Computed values

Compound & Symmetry & System & Functional & Remark & Result \\
\hline
silicon carbide & P6$_{3}$mc & interstitial lithium at a (0001) stacking fault, (4,1) in Zhdanov notation,, 4H polytype, Zhdanov numbers counted towards the Si face, charge +1, relative to its lowest site in the bulk on the polar fault's lower-energy side & r2SCAN (VASP) & not checked against measurements; uncertain by about 0.005 eV from the potential step across the fault & site energy (4.1 Å from the fault's middle towards the anion face, beside 4 Si and 6 C) 1.402 eV; site energy (8.5 Å from the fault's middle towards the cation face, beside 4 Si and 6 C) 1.454 eV; site energy (9.1 Å from the fault's middle towards the anion face, beside 4 Si and 6 C) 1.388 eV; site energy (9.1 Å from the fault's middle towards the cation face, beside 4 C) 0.068 eV; site energy (11.2 Å from the fault's middle towards the anion face, beside 3 C) 0.185 eV \\
germanium & Fd$\bar{3}$m & S replacing Ge at the coherent twin interface with (111) twin plane, charge 0, relative to its site in the bulk & r2SCAN (VASP) & not checked against measurements; a lower structure may be missing & site energy (1.2 Å from the fault's middle, in hexagonal stacking) -0.190 eV; site energy (2.1 Å from the fault's middle, in cubic stacking) -0.139 eV; site energy (4.5 Å from the fault's middle, in cubic stacking) 0.007 eV; site energy (5.3 Å from the fault's middle, in cubic stacking) -0.002 eV \\